DFT results

Within r²SCAN, monoclinic Li2O2 [No. 12] is found to have an E_hull (compound itself excluded from the hull) of 22 meV atom⁻¹.
Within r2SCAN+rVV10, tetragonal Ta3W4GeSi13 [No. 107] is found to have an E_hull (compound itself excluded from the hull) of 43 meV atom⁻¹ and a density of states at the Fermi level of 0.17 per eV per atom.
hexagonal MoRe4N3 [No. 194] was studied in r²SCAN, where its E_hull (compound itself excluded from the hull) equals 51 meV atom⁻¹ and its density of states at the Fermi level equals 0.31 per eV per atom.
Within r²SCAN, Hf5Zr3Ti [P-62m] is found to have an E_hull (compound itself excluded from the hull) of 34 meV atom⁻¹ and a density of states at the Fermi level of 0.73 per eV per atom.